Calculated properties

Within RPBE//r2SCAN+rVV10, the reaction Ga(CH3)3(g) → Ga(CH3)2* + CH3* (dissociative adsorption) at two bonded surface atoms (bare Si and bare Si) on otherwise H-terminated Si(110) (surface cell area 1.25 nm²) (remark: r2SCAN+rVV10 missed its lab check on barriers; the saddle may be that of another motion) is found to have an energy barrier measured from the adsorbed state of 0.09 eV, a ΔE‡ measured from the infinitely separated reactants of 0.18 eV, a reverse activation barrier with an intermediate as starting state of 1.96 eV and an energetic span δE, max(Ej − Ei) with state j after state i of 0.18 eV.

Within HSE06-D3(BJ)//r2SCAN+rVV10, the reaction O-H* + acetone → O-(acetone·H)* on a-SiO2 with a surface OH coverage of 4.1 per nm² (1.45 nm² surface unit cell) (remark: r2SCAN+rVV10 missed its lab check on barriers; one patch of a glass that a learned potential made; the slab has a lower form) is found to have a reaction barrier from the adsorbed state of 1.61 eV and a transition-state level, with the zero of energy at the separated reactants of 0.40 eV.